- tetragonal SrCo2In2 (space group I4/mmm): PBEsol+DMFT largest lasting magnetic moment of any d shell in the paramagnetic regime 0.455 μB, largest unscreened (instantaneous) d-shell local moment 1.466 μB, m*/m_band 1.671
- tetragonal PdNiSi2 (space group P4/mmm), with the lattice vectors of PdNiGa2: r2SCAN mean NN distance 2.534 Å, mean bond length between the Si site and its 13 nearest neighbours 2.704 Å
- trigonal CdHg2STe2 (space group P3m1): HSE06 calculated lowest direct band-gap energy E_dir 0.158 eV
- SrCaSn (space group F-43m): PBEsol0 calculated bandgap energy 1.69 eV
- rhombohedral SrCaO2 (space group R-3m), biaxial ε∥ = -4.5%, (11-20) plane: r2SCAN lattice constant c 16.55 Å, crystal density 4.529 g/cc, mean NN distance 2.353 Å, shortest Ca–neighbor distance in the first coordination shell 2.321 Å, distance from calcium to the furthest atom in its first coordination sphere 2.443 Å, εzz (z normal to the (11-20) plane) 3.246 %
- monoclinic YSc2In3Te6 (space group C2/m): SevenNet-0 (machine-learned potential) enthalpy of formation -0.92 eV atom⁻¹
- orthorhombic Ag3CuNi2Sn2 (space group Amm2): PBEsol (remark: without LO-TO splitting) highest-frequency Γ mode without LO–TO splitting 205 cm-1
- Nb2O5 (space group C2/m), -0.8% uniaxial strain along [100]: PBEsol lowest optical phonon frequency at Γ (imaginary shown as negative) 90.63 cm-1, mean electronic dielectric constant ε∞ 4.279, long-wavelength index of refraction (isotropic average) 2.068 [measured: unstrained Nb2O5 (B, C2/c): refractive index 2.64 (at 632.8 nm)]
- cubic PtAg3 (space group Pm-3m), +1% [001] uniaxial strain: HSE06 lowest optical phonon frequency at Γ (imaginary shown as negative) 109.2 cm-1
- cubic MgAl2Se4 (space group Fd-3m): SCAN CBM effective mass 0.36 m_0
- orthorhombic Nb2Al3 (space group Fdd2): PBEsol+DMFT largest lasting magnetic moment of any d shell in the paramagnetic regime 0.151 μB, largest unscreened (instantaneous) d-shell local moment 1.758 μB, m*/m_band 1.113
- hexagonal Mg4TeSe3 (space group P63mc): PET-OMat-S (machine-learned potential) enthalpy of formation -1.15 eV atom⁻¹
- Ba2SeH2 (space group I4/mmm): HSE06 crystal density 4.884 g/cc, mean NN distance 2.804 Å, lattice parameter along the a axis 4.182 Å, lattice constant c 13.82 Å, mean bond length between the Ba site and its 4 nearest neighbours 2.633 Å
- LaAg2Al2 (space group I4/mmm): LDA calculated bandgap energy 0.00 eV
- SrPtZn (space group P4/nmm): r2SCAN calculated bandgap energy 0.00 eV
- ZrNi2P2 (space group I4/mmm): PBEsol volume per atom 12.7 Å3/atom
- trigonal SrV2PdS8 (space group P-3): HSE06 CBM effective mass 0.73 m_0
- SiGe3S6Se2 (space group P1): LDA (remark: doubtful: it includes the strain energy of another functional's geometry) enthalpy of formation -0.37 eV atom⁻¹
- orthorhombic GeH3Cl (chlorogermane) (space group Cmc21), pressure: 4.5 GPa: HSE06+D3 volume per atom 12.7 Å3/atom
- orthorhombic Cu3ScS4 (space group Cmmm): r2SCAN average DOS within approximately ±0.2 eV of the Fermi level 0.577 states/eV per atom
- monoclinic GaCl (gallium monochloride) (space group C2/m): MACE-MPA-0+D3(BJ) (machine-learned potential) (remark: doubtful: it relaxed to a cell whose proportions differ from the given one's by over 8%; without LO-TO splitting) highest-frequency Γ mode without LO–TO splitting 327 cm-1
- orthorhombic SnSiGe2 (space group Pmc21): PBEsol (remark: without LO-TO splitting) highest-frequency Γ mode without LO–TO splitting 384 cm-1
- hexagonal KBeAs (space group P-6m2): HSE06 C13 6.49 GPa, C33 69.06 GPa, C44 17.91 GPa, Poisson's ratio (Voigt–Reuss–Hill average) 0.199, polycrystalline longitudinal sound velocity 5.337 km s⁻¹, transverse wave speed cT in a polycrystalline solid 3.272 km s⁻¹
- YPt2Ag3 (space group Imm2): LDA average DOS within approximately ±0.2 eV of the Fermi level 0.277 states/eV per atom
- In4AlSb5 (space group R3m): HISS calculated lowest direct band-gap energy E_dir 1.008 eV, reciprocal of the direction-averaged inverse hole effective mass 0.117 m_0
- Ca2SnGeTe4 (space group P2/m): r2SCAN reciprocal of the direction-averaged inverse hole effective mass 0.329 m_0
- trigonal ScInAlN3 (space group P3m1), biaxial ε∥ = +1%, (0001) plane: PBEsol elastic strain energy 3.160 meV/atom, average of the two in-plane principal stresses (tension taken as positive) 4.749 GPa
- triclinic HgGaBr4 (space group P-1), pressure: 3 GPa: PET-MAD-S 1.6+D3(BJ) (machine-learned potential) volume per atom 27.1 Å3/atom
- B4PAsSb2 (space group R3m): PET-OMAD-S+D3(BJ) (machine-learned potential) enthalpy of formation 0.16 eV atom⁻¹
- tetragonal Ti3WAu2 (space group P4/mmm): r2SCAN volume per atom 16.7 Å3/atom
- LiTiRuP (space group F-43m): HSE06 calculated lowest direct band-gap energy E_dir 2.442 eV
- monoclinic AlNbO4 (aluminum niobate) (space group P2/c): r²SCAN+D3(BJ)-ATM calculated bandgap energy 3.71 eV